First-principles data

Sr1 Zn11 (I41/amd, no. 141) (r²SCAN geometry) was studied in LAK + Boltzmann transport with a constant relaxation time (remark: the same calculation in r2SCAN missed its lab check on Hall coefficients for a constant mean free path; the mean Hall coefficient's sign depends on the scattering that is assumed), where its low-field ordinary Hall constant at 295 K for a field applied along the a direction (positive if hole-like) equals -2.16 ×10⁻¹⁰ m³/C, its ordinary weak-field Hall coefficient at 295 K with the field along the c axis (negative for electron-like carriers) equals -0.681 ×10⁻¹⁰ m³/C and its ordinary RH at 295 K (low-field limit, directional average, negative if electron-like) equals -1.67 ×10⁻¹⁰ m³/C. Within HSE06 + Boltzmann transport with a constant mean free path, Cu2 Lu1 (Imma, no. 74) (structure optimized with r2SCAN, axes chosen so that c > b > a) (remark: the same calculation in r2SCAN missed its lab check) is found to have a low-field ordinary Hall constant at 295 K for a field applied along the a direction (positive if hole-like) of -0.850 ×10⁻¹⁰ m³/C, an ordinary low-field Hall coefficient RH for B ∥ b at 295 K (negative for electrons) of 0.780 ×10⁻¹⁰ m³/C, an ordinary weak-field Hall coefficient at 295 K with the field along the c axis (negative for electron-like carriers) of 1.52 ×10⁻¹⁰ m³/C and an ordinary RH at 295 K (low-field limit, directional average, negative if electron-like) of 0.482 ×10⁻¹⁰ m³/C. Within HSE06 + Boltzmann transport with a constant mean free path, CaPt2 (P63/mmc) (r2SCAN structure) (remark: the same calculation in r2SCAN missed its lab check; a component's sign depends on the scattering that is assumed) is found to have a low-field ordinary Hall constant at 295 K for a field applied along the a direction (positive if hole-like) of -8.17 ×10⁻¹⁰ m³/C, an ordinary weak-field Hall coefficient at 295 K with the field along the c axis (negative for electron-like carriers) of -0.169 ×10⁻¹⁰ m³/C and an ordinary RH at 295 K (low-field limit, directional average, negative if electron-like) of -5.50 ×10⁻¹⁰ m³/C. Within PBEsol + Boltzmann transport with a constant relaxation time, Ba1 Pt1 Si3 (I4mm, no. 107) (r²SCAN geometry) (remark: the same calculation in r2SCAN missed its lab check on Hall coefficients for a constant mean free path) is found to have a low-field ordinary Hall constant at 295 K for a field applied along the a direction (positive if hole-like) of 1.87 ×10⁻¹⁰ m³/C, an ordinary weak-field Hall coefficient at 295 K with the field along the c axis (negative for electron-like carriers) of 5.14 ×10⁻¹⁰ m³/C and an ordinary RH at 295 K (low-field limit, directional average, negative if electron-like) of 2.96 ×10⁻¹⁰ m³/C. B7 Re1 Y3 (Cmcm, no. 63) (relaxed using the r2SCAN functional, a the shortest axis and b the longest) was studied in PBEsol + Boltzmann transport with a constant mean free path (remark: the same calculation in r2SCAN missed its lab check; the mean Hall coefficient's sign depends on the scattering that is assumed), where its low-field ordinary Hall constant at 295 K for a field applied along the a direction (positive if hole-like) equals -12.5 ×10⁻¹⁰ m³/C, its ordinary low-field Hall coefficient RH for B ∥ b at 295 K (negative for electrons) equals 0.924 ×10⁻¹⁰ m³/C, its ordinary weak-field Hall coefficient at 295 K with the field along the c axis (negative for electron-like carriers) equals 4.19 ×10⁻¹⁰ m³/C and its ordinary RH at 295 K (low-field limit, directional average, negative if electron-like) equals -2.45 ×10⁻¹⁰ m³/C. Os1 Si1 Zr1 (Pnma, no. 62) (r2SCAN-relaxed structure, b < a < c) was studied in r2SCAN with spin–orbit coupling + Boltzmann transport with a constant mean free path (remark: the same calculation in r2SCAN missed its lab check; it has a gap, or nearly one, in some functional, so may be no metal; a component's sign depends on the scattering that is assumed), where its low-field ordinary Hall constant at 295 K for a field applied along the a direction (positive if hole-like) equals 74.0 ×10⁻¹⁰ m³/C, its ordinary low-field Hall coefficient RH for B ∥ b at 295 K (negative for electrons) equals 51.3 ×10⁻¹⁰ m³/C, its ordinary weak-field Hall coefficient at 295 K with the field along the c axis (negative for electron-like carriers) equals -52.1 ×10⁻¹⁰ m³/C and its ordinary RH at 295 K (low-field limit, directional average, negative if electron-like) equals 24.4 ×10⁻¹⁰ m³/C. Within LAK + Boltzmann transport with a constant mean free path, tetragonal TaRu (r²SCAN geometry) (remark: the same calculation in r2SCAN missed its lab check; the lattice has imaginary phonons at 295 K in one or more functionals; the mean Hall coefficient's sign depends on the scattering that is assumed) is found to have a low-field ordinary Hall constant at 295 K for a field applied along the a direction (positive if hole-like) of -0.360 ×10⁻¹⁰ m³/C, an ordinary weak-field Hall coefficient at 295 K with the field along the c axis (negative for electron-like carriers) of -1.31 ×10⁻¹⁰ m³/C and an ordinary RH at 295 K (low-field limit, directional average, negative if electron-like) of -0.678 ×10⁻¹⁰ m³/C. Al3 La1 Pd2 (P6/mmm, no. 191) (r²SCAN geometry) was studied in r2SCAN + Boltzmann transport with a constant mean free path (remark: this method missed its lab check; the bands' parts of the mean Hall coefficient nearly cancel, so unequal scattering could change even its sign), where its low-field ordinary Hall constant at 295 K for a field applied along the a direction (positive if hole-like) equals 0.227 ×10⁻¹⁰ m³/C, its ordinary weak-field Hall coefficient at 295 K with the field along the c axis (negative for electron-like carriers) equals 1.49 ×10⁻¹⁰ m³/C and its ordinary RH at 295 K (low-field limit, directional average, negative if electron-like) equals 0.648 ×10⁻¹⁰ m³/C.